First-principles data

[r²SCAN] fluorinated monoclinic HfO2(-111), with 18.3 F per nm², then modified (O replaced by 2 F: 2.3 per nm²), recoil ejection of HfF from the surface, kick along the outward normal to the group HfF as a whole, which has 4 Hf-F and 1 Hf-O bonds to the surface and whose Hf lies 2.01 Å below the highest atom, 1.31 nm² cell at 0 K: mean Bader charge ⟨q_O⟩ of its bonding partners before the recoil = -1.27 e